crystal  symmetry  case  functional  remark  result
Al(N(CH3)2)3Cl adsorbed on Al/Cu-terminated θ-CuAl2(101)  -  -  optB88-vdW//rev-vdW-DF2  the same calculation in rev-vdW-DF2 missed its lab check; the surface itself rearranges  E_form (ref. Al(s), CH4(g), NH3(g), HCl(g), H2(g)) 0.52 eV
4H-carborundum  -  defect pair of a vanadium-for-Si substitution and a C-on-Si antisite, 4H polytype, charge 0, spin 1/2, on the quasi-cubic site of Si and the quasi-cubic site of Si, about C1 symmetry, nucleus: Si with 4 C at 1.87 to 1.89 Å, 3.14 Å from the atom with the most spin  hybrid DFT (HSE06)  the isotropic part lacks core polarization  smallest-magnitude principal value of the ²⁹Si hyperfine tensor -26.9 MHz; intermediate-magnitude principal value of the ²⁹Si hyperfine tensor -27.2 MHz; ²⁹Si HF tensor principal value A_ii (largest in magnitude) -33.6 MHz
amorphous SiO2 surface with an OH density of 4.1 nm⁻²  -  etch step (*O)SiF3 + HF(g) + NH3(g) → *OH + NH3(g) + SiF4(g) (HF breaking the last Si-O back bond, with NH3 as the proton's relay; once the site has reacted with 2 HF), at a site where one Si atom starts bonded to F at 1.57, F at 1.57, F at 1.57, O at 1.59 Å, 1.45 nm² cell  rev-vdW-DF2//r²SCAN+rVV10  not checked against measurements; a proton is already shared or passed in the adsorbed state; a structure isn't fully relaxed; one patch of a glass that a learned potential made; one site of one small amorphous model; the surface is metastable, as it has a lower form  total adsorption energy of both molecules before reaction, negative if bound -1.76 eV
Au(111) with a terrace F coverage of 3.4 nm⁻²  -  etch step *AuF + *F → AuF2(g) (the Au is an adatom, and takes F from the terrace), 1.16 nm² cell  transition-state theory on r²SCAN+rVV10  not checked against measurements; the products lie above the transition state  log10 of the kinetic constant in s⁻¹ for going from an intermediate over the transition state at 25 °C 6.8; log10 of the kinetic constant in s⁻¹ for going from an intermediate over the transition state at 250 °C 9.3; log10 of the kinetic constant in s⁻¹ for going from an intermediate over the transition state at 600 °C 10.6
gaseous Nb(CH3O)3F2  -  -  ωB97X-D3(BJ)  -  total dipole moment 3.03 D
monoclinic zirconium(IV) oxide  -  Y_{Zr}-Ti_{Zr}, charge 0, spin 1/2, about C1 symmetry, nucleus: Ti with 6 O at 1.85 to 2.14 Å, part of the defect, 2.85 Å from the atom with the most spin  PBEsol on HSE06 geometries  not checked against measurements; a lower, rearranged state exists  ⁴⁷Ti quadrupolar coupling constant -14.0 MHz
AlN(0001), θ(F) = 0.75 ML with respect to top Al  -  etch step *AlF2 + *N + HF(g) + H2O(g) → *AlF2-F + *N-H + H2O(g) (HF splitting its H-F bond over AlF2 and N, with H2O as the proton's relay), 1.00 nm² cell  RPBE//r²SCAN+rVV10  not checked against measurements; a barrierless path may exist; a higher saddle may lie on the way; a lower path may exist; other bonds change too; the polar slab has an unscreened field; the product isn't quite the equation's; the saddle covers only a later part of the step; the saddle covers only part of the step  ΔE‡_rev (adsorbed products → TS) 1.05 eV
hexagonal boron nitride  -  V_{N}-C_{B}, at the measured lattice, charge +1, spin 1/2, about C2v symmetry, nucleus: B with 2 N at 1.42 to 1.47 Å, 2.66 Å from the atom with the most spin, mean of 2 alike  r²SCAN on HSE06 geometries  in a test radical the isotropic part was over 25% off the all-electron value  isotropic hyperfine parameter a for ¹¹B 119 MHz; axial part b of the boron-11 hyperfine tensor (where A∥ = a + 2b) 8.65 MHz
copper  Fm-3m, cubic  cleavage through a sheet of interstitial H in the (100) plane, 3.92 H per nm² or 1 per 4 primitive cells of the plane, neutral cell, cut between atomic planes 1.79 Å apart  DFT (r2SCAN)  -  rigid decohesion energy at an opening of 2.2 Å 2.873 J m⁻²; unrelaxed cleavage energy at full separation 3.192 J m⁻²
1L MoS2 + 5.7 F nm⁻²  -  recoil ejection of MoF6S2 from the surface, kick along the outward normal to the group MoF6S2 as a whole, which has 1 Mo-S bond to the surface and whose Mo lies 2.59 Å below the highest atom, 1.40 nm² cell at 0 K  r²SCAN+rVV10 on r²SCAN geometries  not checked against measurements  unrelaxed removal energy of neutral MoF6S2 (all atoms fixed) 1.23 eV
clean Ni(111)  -  ordered monolayer of the amine C4H11N (R-NH2 → RNH2*, R = butyl), 5.5 molecules per nm², 2 per cell  rev-vdW-DF2  this kind of calculation missed its lab check; such tilts were far too large  average cant angle of the tails, measured from the surface normal 20.5 degrees
interstitial B inside the layer of free-standing monolayer InSe  -  -  dielectric-dependent range-separated hybrid r²SCAN  -  ground-state charge for electron chemical potential at midgap 1 e; maximum stable defect charge q_max 1 e; lower limit of the stable charge-state range -1 e
otherwise H-covered Si(001)-2×1 with rebonded SB steps  -  reaction BCl3(g) → BCl2* + Cl* (dissociative adsorption) at the two atoms of the upper terrace's last dimer (bare Si and bare Si), 4.73 nm² cell  transition-state theory on rev-vdW-DF2//r²SCAN+rVV10  r2SCAN+rVV10 missed its lab check on barriers; a bare dimer is flat rather than buckled in some state; a barrierless path may exist  log10 r (r in s⁻¹ per free site), from the gas phase at 1 Torr and 400 °C 4.0; log10 r (r in s⁻¹ per free site), from the gas phase at 1 Torr and 600 °C 3.7; log10 r (r in s⁻¹ per free site), from the gas phase at 1 Torr and 800 °C 3.5; log10 r (r in s⁻¹ per free site), from the gas phase at 1 Torr and 1000 °C 3.5
HfZrO4  Pc  N on O's site next to Sr on Hf's site, an ordered alloy, in its lowest form at each charge  DFT (r2SCAN)  the supercell may bias an open shell's anisotropy; not checked against measurements  formation energy sensitivity to equibiaxial tensile strain in the (001) plane for the defect with charge 0, ∂E_form/∂ε -231 meV/%; ∂E_form/∂ε for [100] uniaxial loading with free lateral relaxation, tensile strain positive, charge 0 -97 meV/%
hafnium(IV) oxide  Pca21, orthorhombic  La_{Hf}, charge 0, spin 1/2, about C1 symmetry, nucleus: O with 3 Hf at 2.04 to 2.14 Å, 4.55 Å from the atom with the most spin  hybrid DFT (HSE06)  a lower, rearranged state exists; the electron may be partly the host's own  oxygen-17 hyperfine interaction tensor eigenvalue closest to zero 0.54 MHz; principal component of A(¹⁷O) with the second-largest magnitude 0.62 MHz; largest-magnitude principal value of the ¹⁷O hyperfine tensor -9.19 MHz; A_iso^core(¹⁷O) 2.65 MHz
OsAl  Pm-3m  interstitial I, I takes a site of Al and pushes that atom out, under 1 bar each of HI and H2, if no compound forms  PBEsol on rescaled r²SCAN geometries  not checked against measurements; the lowest interstitial has a host atom off its site, which may take a high barrier to reach; the small cell strains the interstitial, raising its energy  log₁₀ c_eq (dissolved I atoms per host atom, T = 100 °C) -137.2; log₁₀ c_eq (dissolved I atoms per host atom, T = 400 °C) -78.2; log₁₀ c_eq (dissolved I atoms per host atom, T = 800 °C) -50.8